Calculated properties

Task: estimate the vdW-DF3-opt1 result for rhombohedral LaGaO3 (space group R-3c).
Answer: calculated largest eigenvalue gap in the neighborhood of the Fermi level 3.534 eV and calculated energy gap between occupied and unoccupied states 3.534 eV
As measured, LaGaO3 (orthorhombic perovskite, Pnma) has a band gap of 4.4 eV.

Task: estimate the HSE06 result for a neutral Se-on-Sn antisite (Se(Sn)) in a sheet of Sn₂TeSe₆ (27-atom cell).
Answer: calculated largest eigenvalue gap in the neighborhood of the Fermi level 1.165 eV and calculated energy gap between occupied and unoccupied states 1.165 eV

Task: estimate the rVV10 result for Cd₅ZnS₅Te (space group Cm).
Answer: calculated largest eigenvalue gap in the neighborhood of the Fermi level 0.269 eV and calculated energy gap between occupied and unoccupied states 0.269 eV

Q: What does HSE06 give for a neutral K-on-Cs antisite in CsK2CdF5 (space group Immm) (36-atom cell)?
A: The calculated largest eigenvalue gap in the neighborhood of the Fermi level is 6.308 eV and the calculated energy gap between occupied and unoccupied states is 6.308 eV.

Q: What does LDA give for YSc₂AlO₆ (space group R3)?
A: The calculated largest eigenvalue gap in the neighborhood of the Fermi level is 4.330 eV and the calculated energy gap between occupied and unoccupied states is 4.330 eV.

Q: What does PBEsol give for substitutional Cr on the Li site (Cr(Li)) in LiLa₂FeO₆ (space group R3̄) (1 in 4) (remark: not the ground state; doubtful)?
A: The calculated largest eigenvalue gap in the neighborhood of the Fermi level is 0.473 eV.

Q: What does HSE06 give for the neutral Mg self-interstitial (Mgᵢ) in ordered Mg₀.₅Hg₀.₂₅Zn₀.₂₅Te (space group Pm) (32-atom cell)?
A: The calculated largest eigenvalue gap in the neighborhood of the Fermi level is 1.207 eV and the calculated energy gap between occupied and unoccupied states is 1.207 eV.

Task: estimate the r2SCAN+D3(BJ)-ATM result for Zn₆S₂Se₃Te (space group P4̄m2).
Answer: calculated largest eigenvalue gap in the neighborhood of the Fermi level 1.672 eV and calculated energy gap between occupied and unoccupied states 1.672 eV

Q: What does HSE06 give for a neutral O interstitial in Rb3BiF6 (space group R3) (30-atom cell)?
A: The calculated largest eigenvalue gap in the neighborhood of the Fermi level is 3.217 eV, the calculated energy gap between occupied and unoccupied states is 1.640 eV, the net spin magnetisation per cell is 2 μB and the largest local magnetic moment (spin contribution) is 1.199 μB.

Task: estimate the HSE06 result for LiCrS₂ (space group C2/m).
Answer: calculated largest eigenvalue gap in the neighborhood of the Fermi level 2.243 eV, calculated energy gap between occupied and unoccupied states 2.243 eV and largest local magnetic moment (spin contribution) 2.843 μB
In the lab, LiCrS2 (P-3m1) shows an ordered moment of 2.26 μB (for Cr, powder neutron diffraction).

Q: What does LDA give for substitutional Zn on the Al site (Zn(Al)) in GaAl₂P₂Sb (space group I4̄m2) (1 in 10) (remark: doubtful)?
A: The calculated largest eigenvalue gap in the neighborhood of the Fermi level is 0.659 eV.

Task: estimate the SCAN0 result for GaAl3PAs3 (space group P3m1).
Answer: calculated largest eigenvalue gap in the neighborhood of the Fermi level 2.924 eV and calculated energy gap between occupied and unoccupied states 2.924 eV

Task: estimate the r2SCAN0 result for H₈CdCuO₄Cl₄ (space group P1̄) (remark: doubtful).
Answer: calculated largest eigenvalue gap in the neighborhood of the Fermi level 4.703 eV

Q: What does HSE06 give for the neutral Ga self-interstitial (Gaᵢ) in ordered Sc₀.₄Ga₀.₂Al₀.₄N (space group Imm2) (50-atom cell)?
A: The calculated largest eigenvalue gap in the neighborhood of the Fermi level is 1.503 eV and the calculated energy gap between occupied and unoccupied states is 0.000 eV.

Task: estimate the HSE06 result for substitutional C on the O site (C(O)) (next to 3 Al) in MgAl₂O₄ (space group Cmcm) (2.5% C).
Answer: calculated largest eigenvalue gap in the neighborhood of the Fermi level 2.527 eV, calculated energy gap between occupied and unoccupied states 2.527 eV, net spin magnetisation per cell 2 μB and largest local magnetic moment (spin contribution) 1.066 μB

Task: estimate the HSE06 result for Zn₂SiO₄-V.
Answer: calculated largest eigenvalue gap in the neighborhood of the Fermi level 4.222 eV and calculated energy gap between occupied and unoccupied states 4.222 eV
Experiment gives Zn2SiO4 (willemite, R-3) a band gap of 5.4 eV.

Task: estimate the HSE06 result for substitutional Bi on the Se site (Bi(Se)) in CuAlSeTe (space group I2₁2₁2₁) (1 in 8).
Answer: calculated largest eigenvalue gap in the neighborhood of the Fermi level 1.214 eV and calculated energy gap between occupied and unoccupied states 0.000 eV

Q: What does HSE06 give for As substituting for In in rock-salt InN (space group Fm-3m) (1 in 16)?
A: The calculated largest eigenvalue gap in the neighborhood of the Fermi level is 0.293 eV and the calculated energy gap between occupied and unoccupied states is 0.293 eV.
Measurements on InN (phase not stated) find a band gap of 0.7 eV (298 K, low doping, approximate).

Task: estimate the B3PW91 result for Hg₃ZrSe₂Cl₆ (space group P2₁/c).
Answer: calculated largest eigenvalue gap in the neighborhood of the Fermi level 3.969 eV and calculated energy gap between occupied and unoccupied states 3.969 eV

Q: What does HSE06 give for Ge substituting for P (site 4 of 5) in B6P5Sb (space group Cm) (1 in 10)?
A: The calculated largest eigenvalue gap in the neighborhood of the Fermi level is 0.798 eV and the calculated energy gap between occupied and unoccupied states is 0.000 eV.

Q: What does r2SCAN give for Cd substituting for W in SrWO4 (space group C2/c) (1 in 4)?
A: The calculated largest eigenvalue gap in the neighborhood of the Fermi level is 2.593 eV and the calculated energy gap between occupied and unoccupied states is 1.346 eV.

Q: What does DD-RSH-CAM give for a neutral Zn monovacancy (V(Zn)) (site 1 of 2) in ordered Mg₀.₅Zn₀.₅O (space group P4̄2₁m) (32-atom cell) (remark: doubtful)?
A: The calculated largest eigenvalue gap in the neighborhood of the Fermi level is 2.750 eV.
In the lab, Mg0.5Zn0.5O (alloy) shows a band gap of 4.5 eV (film, metastable solid solution).

Q: What does HSE06 give for substitutional P on the S site (P(S)) (site 3 of 3) in ordered CdS₀.₆Te₀.₄ (space group Cm) (1 in 9)?
A: The calculated largest eigenvalue gap in the neighborhood of the Fermi level is 1.316 eV and the calculated energy gap between occupied and unoccupied states is 0.000 eV.
In the lab, CdS0.6Te0.4 (alloy) shows an optical gap of 1.54 eV (film, direct allowed transition, Tauc plot).

Task: estimate the SCAN result for HfS₃ (space group P2₁/m).
Answer: calculated largest eigenvalue gap in the neighborhood of the Fermi level 1.407 eV and calculated energy gap between occupied and unoccupied states 1.407 eV
In experiments on it, the optical gap is 2.8 eV (ZrSe3 type, optical absorption).